{"formula": "YNb3O6", "sg": "P6322", "case": "(11-20) surface", "xc": "r2SCAN meta-GGA", "E_surf [J/m^2]": 1.83}
{"formula": "tetragonal Ta3N4", "sg": "I4/mmm", "xc": "r²SCAN+rVV10", "mass per unit volume [g/cm3]": 12.82, "decomposition energy (negative if stable) [meV/atom]": 68, "E_coh [eV atom⁻¹]": 7.61, "density of states at the Fermi level [per eV per atom]": 0.20}
{"formula": "trigonal ordered WTe0.5Se1.5", "sg": "P3m1", "xc": "r²SCAN+rVV10", "bulk modulus B [GPa]": 50}
{"formula": "monoclinic AlNaSi7P2", "sg": "P2_1/m", "xc": "HSE06 hybrid DFT", "computed smallest direct gap [eV]": 0.91, "mass per unit volume [g/cm3]": 2.29, "decomposition energy (negative if stable) [meV/atom]": 27}
{"formula": "monoclinic InZn2OF5", "sg": "P2_1", "xc": "r²SCAN+rVV10", "bulk modulus B [GPa]": 86}
{"formula": "MgB2O4", "sg": "I-4", "xc": "r2SCAN meta-GGA", "average volume per atom [Å³/atom]": 8.3}
{"formula": "(3 3 2)-oriented tetragonal dinickel boride surface", "sg": "I4/mcm", "case": "non-spin-polarized", "xc": "r2SCAN meta-GGA", "electron work function [eV]": 5.06}
{"formula": "(0001)-oriented trigonal CdI surface", "sg": "P-3m1", "xc": "r²SCAN+rVV10", "valence band maximum below the vacuum level [eV]": 5.98}